Simulation summary

| Crystal | Space group | Theory | Remark | Mixing enthalpy with respect to Cm Al2GeSiO7 and Cm Al2SnSiO7 [meV/atom] |
|---|---|---|---|---|
| monoclinic Al4SnGeSi2O14 | Cm | rigid-ion Morse (force field) | doubtful: the cell and its end members may not have kept one structure | 8.374 |